[r2SCAN meta-GGA] La₂OTe₂ (space group P2₁/c): magnetic moment = 0.00 μB/atom
[r2SCAN meta-GGA] Mg₃AsN (space group P6₃/mmc): formation energy = -0.85 eV/atom